r²SCAN+rVV10 gives the reaction O-H* + Sb(OEt)3 → O-Sb(OEt)2* + EtOH (first ligand exchange) on hydroxylated α-cristobalite SiO2(101) with 4.9 single silanols per nm² (periodic surface cell, 1.63 nm²) (remark: this method missed its lab check on barriers; a lower path may exist) an activation energy with respect to the adsorbed reactant of 0.57 eV, a transition-state energy relative to the separated reactants of -0.75 eV, a reverse reaction barrier relative to the adsorbed product state of 0.88 eV and an Ea,overall incl. desorption (largest energy increase from any state to a later one) of 0.87 eV.

r²SCAN+rVV10 predicts that the etch step HF(g) → F (on 1 Si) + H (on 1 N) (HF splitting its H-F bond, starting over Si and N) on pristine β-Si3N4(0001) (1.50 nm^2 surface supercell) (remark: not checked against measurements; no saddle was found; the surface is metastable, as it has a lower form) has a forward activation energy, relative to the initial state (IS) of 0.00 eV.

r²SCAN+rVV10 gives the etch step (*Ge)(*Si)SiCl2 + Cl(g) → (*Si)SiCl3 + *Ge• (Cl• breaking the Si-Ge back bond, from the Si side; once the site has reacted with 1 Cl2; Ge in place of one of the site's Si neighbours) on mono-Cl-terminated Si(100)-(2×1) (one Cl bonded to each dimer atom) (1.18 nm^2 surface supercell) (remark: this method missed its lab check on barriers; includes the strain of a crowded layer; semilocal DFT tends to lower or remove radicals' barriers) a reaction barrier with respect to the adsorbed reactant of 0.08 eV and a reverse reaction barrier of 2.30 eV.

ωB97M-V//r²SCAN+rVV10 gives the reaction H(g) + CH3* → CH2* + H2(g) (abstraction by a radical) at a surface C atom on otherwise H-covered 4H-SiC(000-1) (a neighbouring C bears H, 0.98 nm² cell) (remark: r2SCAN+rVV10 missed its lab check on barriers) an activation energy with respect to the adsorbed reactant of 0.31 eV, a transition-state energy relative to the separated reactants of 0.34 eV, a reverse reaction barrier relative to the adsorbed product state of 0.66 eV and an Ea,overall incl. desorption (largest energy increase from any state to a later one) of 0.34 eV.

HSE06-D3(BJ)//r²SCAN+rVV10 gives the reaction Ru(tmm)(CO)3 → Ru(tmm)(CO)2* + CO (Ru(tmm)(CO)3 = tricarbonyl(trimethylenemethane)ruthenium) at a full inhibitor layer of acetic acid (bound by AcOH + OH* → C2H3O2* + H2O; 4.1 per nm²) on amorphous MoO3 with an OH density of 4.1 nm⁻², as a model of native Mo oxide (simulation cell cross-section 1.46 nm²) (remark: not checked against measurements; a structure isn't fully relaxed; from a constrained structure, not a true saddle; one patch of a glass that a learned potential made; the reference layer relaxed to a lower form) an energy barrier with respect to the adsorbed state of 1.71 eV.

optB88-vdW//r²SCAN+rVV10 predicts that the reaction [CH3O3S]* + MoCl5 → Cl* + [CH3O3S]MoCl4* at a full inhibitor layer of methanesulfonic acid (bound by MeSO3H → CH3SO3* + ½ H2; 6.1 per nm²) on clean W(110) (simulation cell cross-section 1.48 nm²) (remark: not checked against measurements; from a constrained structure, not a true saddle; the adsorbed precursor is ionized, so this holds only at about one per cell) has an energy barrier with respect to the adsorbed state of 4.61 eV.

r²SCAN+rVV10 gives the reaction O-H* + Ru(C6H6)(chd) → O-Ru(chd)(C6H6·H)* (Ru(C6H6)(chd) = (benzene)(1,3-cyclohexadiene)ruthenium) on a-TiO2 (4.1 OH/nm²) (simulation cell cross-section 1.46 nm²) (remark: this method missed its lab check on barriers; a lower path may exist; one patch of a glass that a learned potential made) an energy barrier with respect to the adsorbed state of 1.37 eV and a transition-state energy relative to the separated reactants of 0.25 eV.

rev-vdW-DF2//r²SCAN+rVV10 gives the reaction CoCp2 → C10H9Co* + H* (by C-H scission; CoCp2 = bis(cyclopentadienyl)cobalt) on clean Cu(111) (simulation cell cross-section 0.88 nm²) (remark: r2SCAN+rVV10 missed its lab check on barriers) an energy barrier with respect to the adsorbed state of 1.07 eV and a transition-state energy relative to the separated reactants of 0.00 eV.